| Compound | Symmetry | Case | Method | Remark | Result |
|---|---|---|---|---|---|
| monoclinic Mg2Pd3Zn4 | C2/m, monoclinic | - | GGA-PBEsol | - | compression modulus 115 GPa |
| orthorhombic Hf3In5 | Cmmm, orthorhombic | - | PET-OMAD-S (machine-learned potential) | - | compression modulus 91 GPa |
| triclinic Co4PdPt5Ni2 | P1, triclinic | - | HSE | - | calculated band-gap energy 0.00 eV |
| triclinic TaW4S8Se2 | P1, triclinic | As_{Se} defect (site 2 of 2), 1 in 4 | LDA | doubtful: the average over energy may be far from the value at the Fermi level itself, and can even change the other way | density of states within about 0.4 eV of the Fermi energy 0.323 states/eV per atom |
| HfWTi3C5 | R3m | - | r²SCAN | - | density of states within about 0.4 eV of the Fermi energy 0.227 states/eV per atom |
| ScGeNbO6 | P42nm | Sn substituting for Nb, 1 in 4 | HSE | - | calculated maximum bandgap in the neighbourhood of the Fermi energy 3.569 eV; calculated HOMO-LUMO energy gap ΔEHL 0.000 eV |
| Nb2Ru3Al | P4/mmm | - | r²SCAN+SOC | - | calculated band-gap energy 0.00 eV |
| hexagonal PtAg5 | P-62m, hexagonal | - | LDA | - | density of states within about 0.2 eV of the Fermi energy 0.297 states/eV per atom |